Within GW (G0W0@r2SCAN), NiLa4O8 (Cmmm) is found to have a calculated direct band gap of 2.430 eV.
Within DFT-PBEsol, Ba2KO6I (R-3) (+1.6% uniaxial strain along [11-20], other dimensions held) is found to have a CBM effective mass of 0.62 m0.
AlIrNbLi (P-42m) (-0.8% biaxial strain in the (100) plane) was studied in r2SCAN+SOC, where its average DOS within approximately ±0.4 eV of the Fermi level equals 0.185 states/eV per atom.
Within DFT-r2SCAN, MnHf2CrZr2 (Cmcm) is found to have an average DOS within approximately ±0.4 eV of the Fermi level of 1.090 states/eV per atom.
Within DFT-r2SCAN, NaLi4CrO4 (Pmmn) is found to have a highest spin magnetic moment among all atomic sites of 2.730 Bohr magnetons.
Within DFT-PBEsol, Fe2V3 (P4/mmm) is found to have an average DOS within approximately ±0.2 eV of the Fermi level of 1.220 states/eV per atom and a highest spin magnetic moment among all atomic sites of 0.956 Bohr magnetons.
Hf3TiRh4Ge4 (Pm) was studied in DFT-HSE06, where its average DOS within approximately ±0.4 eV of the Fermi level equals 0.484 states/eV per atom.
SiSn (P3m1) (-2.25% biaxial strain in the (0001) plane) was studied in DFT-PBEsol (remark: doubtful: the gap is so narrow that the bands may be inverted), where its hole conductivity effective mass (directional harmonic mean) equals 0.118 m0.
Within DFT-PBEsol, CSn4 (I41/amd) (remark: doubtful) is found to have an average DOS within approximately ±0.2 eV of the Fermi level of 0.342 states/eV per atom.
Within B1WC, InCuMgTe3 (Cm) is found to have a calculated direct band gap of 1.375 eV.
Ta2Li2SeTe3 (P3m1) was studied in DFT-r2SCAN (remark: without LO-TO splitting), where its highest-frequency Γ mode without LO–TO splitting equals 364 1/cm.
Within HSE06+BSE, bromine azide (N3Br) (Cmc2_1) (at 4 GPa) is found to have a lowest direct exciton binding energy of 1.675 eV.